diamond-cubic Ge in Fd-3m, B on Ge's site next to S on Ge's site, at the measured lattice, charge 0, spin 1/2, about Cs symmetry, nucleus: Ge with 4 Ge at 2.44 to 2.45 Å, 6.1 Å from the atom with the most spin / HSE06 (remark: the isotropic part lacks core polarization) / germanium-73 hyperfine tensor eigenvalue closest to zero -10.6 MHz / intermediate-magnitude principal value of the ⁷³Ge hyperfine tensor -10.8 MHz / germanium-73 hyperfine interaction along the principal axis of strongest coupling -14.6 MHz